Computed values

Within r2SCAN meta-GGA, Be-substituted BP (F-43m, 1.56% Be occupancy on the B site, 6.7×10²⁰ cm⁻³) (r2SCAN cell size and shape kept as before doping, periodically spaced neutral dopants, local point group -43m) (remark: not checked against measurements) is found to have a mean nearest-neighbor distance of Be of 2.038 Å, a displacement of Be from the lattice site of 0.00 Å and a mean nearest-neighbor distance of the replaced atom in the undoped host of 1.964 Å.